single Mg atom adsorbed at a close-packed step of Mo(110) / r²SCAN+rVV10 (remark: the slab's magnetism may be an artefact) / energy change on moving from the terrace to the foot of the step: -0.647 eV
gaseous AlMe2(NHMe), name: dimethyl(methylamido)aluminium / ωB97M-V//ωB97X-D3(BJ) / N 2p character of the orbital vacated on vertical ionization: 78 % / H 1s character of the orbital vacated on vertical ionization: 11 % / Al 3p character of the orbital vacated on vertical ionization: 6 % / root-mean-square radius of the orbital emptied on vertical ionisation: 1.4 Å
a free-standing (11-20) film of 5 cation layers cut from hexagonal (P-3m1) La2O3, indexed on a 3.9 × 3.9 × 6.1 Å cell, bare / r²SCAN+rVV10 (remark: this method missed its lab check) / interlayer relaxation between cation layers 1 and 2 relative to the bulk (numbered from the surface, averaged over both faces): -5.2 % / interlayer relaxation between cation layers 2 and 3 relative to the bulk (numbered from the surface, averaged over both faces): 2.1 %
the gas-phase reaction Fe(CO)3 → Fe(CO)2 + CO / CCSD(T)//PBE0-D3(BJ) (remark: a large T1 diagnostic; the program warned about an electronic state) / reaction enthalpy for bond cleavage at 298 K: 135.3 kJ mol⁻¹
H_i in a-In$_{2}$O$_{3}$, E$_{F}$ at the CBM, referenced to ½H$_{2}$ / HSE06 (relaxed in HSE06) (remark: a learned potential made the glass; not checked against measurements; some of its traps are shallow in r2SCAN, and may ionise in a larger cell) / standard deviation of the defect formation energy across sites (q = -1): 0.50 eV
Ru(0001) with 1 ML of H in fcc sites, reacted Cl2 (split into 2 × Cl (on Ru)), 0.99 nm⁻² coverage / r²SCAN on r²SCAN+rVV10 geometries (remark: other products may be lower) / work function after adsorption: 5.50 eV
rutile TiO2 with 1 Y for Ti and 1 interstitial H in 8 formula units, lowest arrangement found, stress-free, space group P1 / DFT (LDA) (remark: not checked against measurements) / calculated band gap: 2.20 eV
a-SiO$_{2}$ slab with 4.1 surface OH per nm², hexafluoroacetylacetone (enol) adsorbed, simulation cell cross-section 1.45 nm² / rev-vdW-DF2//r²SCAN+rVV10 (remark: not checked against measurements; one patch of a glass that a learned potential made; the slab has a lower form) / E$_{ads}$ of the molecule (negative = bound): -0.80 eV
gaseous SeOBr⁺, singlet, cation of: bromooxoselenium / ωB97X-D3(BJ) / harmonic frequency ω_1 (of 3 modes, lowest first): 257 cm-1 / harmonic frequency ω_2 (of 3 modes, lowest first): 377 cm-1 / harmonic frequency ω_3 (of 3 modes, lowest first): 1110 cm-1
Br + Ru system (two neutral atoms in free space), lowest-energy electronic solution found, head-on encounter, energy as E$_{CM}$ / scalar-relativistic Hartree-Fock (remark: not checked against measurements) / turning-point distance for a collision energy of 1000 eV: 0.640 Å / turning-point distance for a collision energy of 3000 eV: 0.4611 Å
CH$_{3}$CH* dissociation to CH$_{3}$* + CH* on Mo$_{3}$Si(110)-Si / harmonic transition-state theory on r²SCAN+rVV10//rev-vdW-DF2 (remark: the same calculation in rev-vdW-DF2 missed its lab check on barriers) / lg(k$_{fwd}$/s⁻¹) at 200 °C: -1.6 / lg(k$_{fwd}$/s⁻¹) at 300 °C: 0.9 / lg(k$_{fwd}$/s⁻¹) at 400 °C: 2.7 / log10 of the site-normalized backward rate constant in s⁻¹ at unit coverages, 300 °C: -0.9
(110)-oriented ZnF$_{2}$ surface, reaction Zn* + 2 F* + 2 HCl(g) → Zn vacancy + ZnCl2(g) + 2 HF(g) at a top Zn atom (originally bonded to 5 F), 1.65 nm^2 surface supercell / ωB97M-V//r²SCAN+rVV10 (remark: r2SCAN+rVV10 missed its lab check on which materials etch) / overall energy of reaction per atom etched: 2.50 eV